Calculated properties

trigonal CoCuAl3 (#156), ε_biax = +1% in the (11-20) plane / EAM (force field) / volume per atom: 15.8 Å³/atom
rhombohedral PbCdSSe (#160), ε_biax = -1.5% in the (0001) plane / r2SCAN+rVV10 / volume per atom: 24.0 Å³/atom
Mg14ZnSn (Amm2) / PBE / volume per atom: 22.4 Å³/atom
trigonal Sn2GeSeTe2 (#164), ε_biax = +1.6% in the (0001) plane / BLYP / half-trace of the in-plane stress tensor (compression negative): 1.045 GPa